When the band of the symmetric N-C stretch of CH3 bonded to N (mixed with the rock of CH3 bonded to N; 2 modes per cell) at the reacting site after the step Si-H* + HfCp(NMe2)3 → Si-Hf(C5H5)(NMe2)2* + HNMe2 on Si(100)-(2×1), with one H on each dimer atom (1.2 nm² cell) is calculated with r2SCAN+rVV10 (remark: the product may have lower forms), the harmonic wavenumber (intensity-weighted mean) is 956 cm-1 and the harmonic wavenumber with D in place of H is 829 cm-1.
We ran r2SCAN+rVV10 on single Pb atom on freestanding pristine graphene (relaxed adsorption geometry) (remark: this method missed its lab check) and found that its distance from the sheet's mid-plane is 2.90 Å.
We ran r2SCAN on a Ga atom (with a share of the trapped electrons; neighbours O at 1.87, 1.88 and 1.95 Å; nearest metal Ga at 2.44 Å; 1.71 Å from the defect) at an O vacancy holding one H (charge -1; as H on metal; the missing O was bonded to 3 Ga; nearest metals Ga at 1.5 Å, Ga at 1.7 Å, Ga at 2.2 Å, Ga at 2.9 Å and Ga at 3.4 Å) in a-Ga2O3 (remark: not checked against measurements; a learned potential made the glass; metals trap two of the electrons, and in HSE06 such forms are almost never as stable as charge +1; includes a lasting rearrangement of the glass; without the cell's charged background, about 0.2 eV higher per unit of positive charge; with the core hole its sign may differ) and found that its initial-state Ga 1s binding-energy shift (relative to its element's mean in the defect-free film) is -0.08 eV and its initial-state Ga 1s binding-energy shift (relative to the same atom without the defect) is -0.12 eV.
We ran harmonic transition-state theory on optB88-vdW//rev-vdW-DF2 on the reaction HCl* → Cl* + H* on Ni/Si-terminated NiSi(111) precovered with 3.5 Cl per nm² (lateral cell area: 1.16 nm²) (remark: the same calculation in rev-vdW-DF2 missed its lab check on clean surfaces' barriers; the layer rearranges into a higher form than its reference, and a lower one may exist) and found that its log10 of the backward rate constant in s⁻¹ (300 °C, per site at unit coverages) is 3.1.
We ran HSE06 on r2SCAN geometries on an In atom (bonded to 6 O; 2.71 Å from the defect) at interstitial H (charge +1; as a hydroxyl; nearest metals Zn at 2.2 Å, Zn at 2.5 Å, Zn at 2.5 Å, In at 2.7 Å and Zn at 3.1 Å) in amorphous phase of In-Ga-Zn-O with 1:1:2 cation stoichiometry (remark: such values missed their lab check, which had only other elements; a learned potential made the glass) and found that its quadrupole coupling C_Q of ¹¹⁵In is -324 MHz.
We ran one-shot HSE06 on r2SCAN+rVV10 orbitals and geometries on an unsupported 8-cation-layer Hf0.5Zr0.5O2 (100) slab cleaved from the tetragonal P42/nmc phase (Miller indices referred to a 3.6 × 3.6 × 5.2 Å cell, alternating Hf and Zr planes, clean surface) (remark: not checked against measurements; the film left that phase as it relaxed, and what it became depends on the search; the k-mesh can miss a band edge) and found that its ionisation energy (mean of both faces) is 6.73 eV, its electron affinity (mean of both faces) is 1.50 eV and its calculated band gap (counting any surface states) is 5.23 eV.
We ran scalar-relativistic MP2 on a neutral P atom interacting with a neutral Sc atom in vacuum (lowest-energy state found, separate α and β spatial orbitals) (remark: less sure, as one determinant describes the pair poorly; unlike r2SCAN's) and found that its net number of unpaired spins (0.3 Å apart) is 4.
We ran LDA on wurtzite-type AlN with La substituting 8.33% of the cations in c-axis-oriented columns (fully relaxed Al44La4N48 supercell) (remark: not checked against measurements) and found that its lattice constant a is 3.150 Å and its lattice constant c is 5.066 Å.
When gaseous GeF(dmamp)⁺ (doublet, cation of: (1-dimethylamino-2-methyl-2-propoxo)fluorogermanium) is calculated with ωB97X-D3(BJ), the Ge-F distance is 1.719 Å, the Ge-O distance is 1.753 Å, the Ge-N distance is 2.027 Å, the F-Ge-N angle is 104 degrees, the F-Ge-O angle is 111 degrees and the N-Ge-O angle is 92 degrees.
When dissociative ionization of gaseous IrI4 into IrI3 + I⁺ + 2 e⁻ by electron impact is calculated with ωB97M-V//ωB97X-D3(BJ) (remark: not checked against measurements; includes a large, rough spin-orbit shift; a ground state's spin is unsure), the thermochemical threshold energy at 0 K is 12.01 eV.
We ran scalar-relativistic r2SCAN on an isolated pair of neutral Na and Cl atoms (lowest electronic state found, spin-unrestricted) and found that its expectation value of S² (0.125 Å apart) is 1.00, its expectation value of S² (0.15 Å apart) is 1.00, its expectation value of S² (0.2 Å apart) is 1.00, its expectation value of S² (0.25 Å apart) is 1.00, its expectation value of S² (0.3 Å apart) is 1.00 and its expectation value of S² (0.35 Å apart) is 6.00.
When Si3Ge (P-4m2) with As on 1.56% of the Ge sites (1.9×10²⁰ cm⁻³) (ordered alloy, periodic array of neutral dopants, at the undoped r2SCAN lattice, no spin-orbit coupling) is calculated with r2SCAN (remark: the same calculation in HSE06 missed its lab check), the optical effective mass along c (undoped host with as many electrons in rigid bands) is 0.311 m_e and the optical effective mass perpendicular to c (undoped host with as many electrons in rigid bands) is 0.581 m_e.